Calculated properties

| Compound | Space group | Theory | Result |
|---|---|---|---|
| monoclinic HgCd3STe3 | No. 6 | PET-OMat-S (machine-learned potential) | lowest optical phonon at the zone centre (negative if imaginary) 20.31 cm⁻¹ |
| Ba3STe2 | I4/mmm | PET-MAD-S 1.6 (machine-learned potential) | bulk modulus 34 GPa |